DFT results

With PBE+U, we obtain for Mn2F5 in C2/m a theoretical smallest direct gap of 1.47 eV. With DFT-r2SCAN, we obtain for La3AlI3 in #221 a formation enthalpy of -1.21 eV atom⁻¹.